We ran PBE+D3 on the (110) surface of zinc-blende CdS (space group F-43m) (8.2 Å film) and found that its electron affinity (EA) is 4.06 eV. When CdS (P63mc) is measured, the electron affinity is 4.5 eV.
We ran DFT-LDA on TiMo2WFe8 (space group P3m1) and found that its E_f is -0.23 eV atom⁻¹.
When the (11-20) face of pilsenite (Bi4Te3) (space group R-3m) (slab thickness = 6.7 Å) is calculated with DFT (PBEsol), the E_vac − EF is 4.35 eV.
We ran DFT (PBE) on the point defect V_{Al}× (site 3 of 3) in Al3GaP3As (space group Pmm2) (supercell of 32 atoms) (remark: doubtful: the cell, or its vacuum, may be too small for this result) and found that its cell spin magnetic moment is 0.993 Bohr magnetons and its highest spin moment of any atom is 0.153 Bohr magnetons.
We ran DFT (PBEsol) on the (111) face of Cd (space group Fm-3m) (slab thickness = 17.7 Å) and found that its E_vac − EF is 4.05 eV. In experiments on Cd (P63/mmc), the work function is 4.04 eV (approximate, photoelectric threshold).
When the (0001) face of trigonal Te (slab thickness = 10.0 Å) is calculated with PBEsol+SOC, the computed band gap is 0.00 eV. In the lab, bulk Te (hexagonal, P3121) shows a band gap of 0.34 eV.
When Ti2CN (space group R-3m) is calculated with optB86b-vdW, the density of electronic states g(E) within roughly 0.2 eV on either side of the Fermi level is 0.340 states/eV per atom and the average Fermi velocity is 5.836 10⁵ m/s.
We ran DFT (PBEsol) on the (11-20) surface of PdNi2 (space group P-3m1) (3.9 Å film) and found that its spin polarization near EF is -77.71 % and its highest spin moment of any atom is 0.910 Bohr magnetons.
When a sheet of WMoS4 (space group Pmma) (2 layers) is calculated with rVV10, the VBM depth below vacuum is 5.48 eV.
When a sheet of GeSb2Se2Te2 (space group R3m) (2-layer) is calculated with DFT-LDA (remark: doubtful), the VBM depth below vacuum is 4.77 eV.
We ran PBE+D3(BJ) on alpha-V2O5 and found that its computed largest gap near EF is 1.746 eV and its computed gap between the highest occupied and lowest unoccupied levels is 1.746 eV. Experiment gives it a band gap of 2.23 eV.
When the (11-20) surface of TaNbC (space group P3m1) (9.3 Å film) is calculated with DFT (PBEsol), the density of electronic states g(E) within roughly 0.2 eV on either side of the Fermi level is 0.589 states/eV per atom.
When the (100) face of Ni2ScSi2 (space group I4/mmm) (slab thickness = 5.7 Å) is calculated with DFT (PBE), the E_vac − EF is 4.40 eV.
We ran optB88-vdW on the point defect H_{i}× in cubic ZrMnF6 (32-atom supercell, referenced to the pure elements) (remark: doubtful: it includes the strain energy of another functional's geometry) and found that its defect formation enthalpy ΔHf is 2.00 eV.
We ran DFT (PBEsol) on the (10-10) face of PdTiGe (space group P-62m) (slab thickness = 13.2 Å) (remark: doubtful) and found that its density of electronic states g(E) within roughly 0.2 eV on either side of the Fermi level is 0.522 states/eV per atom.
We ran PW91 on a (111) film of Ag (~12 Å thick, outermost Ag replaced by Al) and found that its density of electronic states g(E) within roughly 0.2 eV on either side of the Fermi level is 0.338 states/eV per atom.